Interstitial O in rutile SnO2 (P42/mnm) was studied in HSE06 hybrid DFT, where its charge-state transition level (2+/+) referenced to the VBM equals 0.48 eV, its charge-state transition level (2+/+) under the CBM equals 2.36 eV, its charge-state transition level (+/0) referenced to the VBM equals 0.53 eV and its charge-state transition level (+/0) under the CBM equals 2.31 eV.

Within r²SCAN with HSE06 band edges, the point defect K$_{Ba}$ in barium calcium tungstate (I4/m) is found to have a charge-state transition level (0/−) referenced to the VBM of 0.96 eV and a charge-state transition level (0/−) under the CBM of 3.36 eV.

The point defect O$_{i}$ in anti-Ruddlesden–Popper Bi$_2$Ca$_4$O was studied in HSE06 hybrid DFT (remark: further charges may be stable), where its charge-state transition level (0/2−) referenced to the VBM equals 0.55 eV and its charge-state transition level (0/2−) under the CBM equals 0.88 eV.

The point defect Va$_{O}$ in strontium magnesium molybdate (I4/m) (4e Wyckoff site, (x, y, z) = (0, 0, 0.26)) was studied in DD-RSH-CAM (remark: further charges may be stable), where its charge-state transition level (2+/+) referenced to the VBM equals 3.53 eV and its charge-state transition level (2+/+) under the CBM equals 1.11 eV.